1. Mn2CoAl (F-43m): r2SCAN meta-GGA Mn 3d orbital occupancy per atom 5.7, occupied Mn 3d band center relative to the Fermi level -3.05 eV, Co 3d orbital occupancy per atom 7.9, occupied Co 3d band center relative to the Fermi level -2.38 eV, Al 3p orbital occupancy per atom 2.8, occupied Al 3p band center relative to the Fermi level -3.71 eV